Simulation summary

| Compound | Space group | System | Method | Remark | Result | experiment |
|---|---|---|---|---|---|---|
| TiSiC2 | P3m1 | - | PBE | - | electron effective mass 0.93 m0 | - |
| In2MnFeO6 | P2_1/c, #14 | - | PBE+U | - | atomic volume 11.4 Å^3/atom | - |
| CuScW2O8 | P2 | - | SevenNet-0 (machine-learned potential) | - | polycrystalline shear modulus in the Voigt-Reuss-Hill approximation 35.46 GPa; isotropic Young's modulus in the Voigt–Reuss–Hill (VRH) scheme 97.13 GPa; VRH Poisson's ratio 0.369; polycrystalline longitudinal sound velocity 4.945 km s⁻¹; transverse acoustic velocity v_T in polycrystalline form 2.249 km s⁻¹; Θ_D (elastic) 330.4 K | - |
| Ge7SiC8 | P3m1, #156 | - | optB88-vdW | - | E_form 0.68 eV per atom | - |
| Ag2I3 | R-3c, #167 | under 1.5 GPa | RPBE+D3 | - | density of states within about 0.2 eV of the Fermi energy 1.024 states/eV per atom | - |
| Li2AuBi | F-43m, #216 | - | r2SCAN | - | E_form -0.47 eV per atom | - |
| SrBaHf2O6 | P4/mmm | - | HSE06@PBE | - | calculated band-gap energy 5.40 eV | - |
| CuBiO2 | Immm | -2.25% biaxial strain in the (010) plane | rVV10 | - | calculated minimum direct band gap 0.682 eV | - |
| CSi3O8 | Fmm2, #42 | - | PBEsol | doubtful | directionally averaged hole effective mass (harmonic mean) 1.450 m0 | - |
| wurtzite ZnO | P63mc | +1% uniaxial strain along [1-100] | PW91 | - | calculated minimum direct band gap 0.925 eV | unstrained ZnO (P63mc): band gap 3.44 eV |
| gamma'-MoC | P63/mmc | on the lattice of MoN | PBE | - | mean nearest-neighbor separation 2.175 Å; average C-site bond length (6 nearest neighbors) 2.182 Å | - |
| LuYIn4Ga2 | Pmm2, #25 | (001) in-plane biaxial strain of +3% | PBEsol | - | calculated band-gap energy 0.00 eV | - |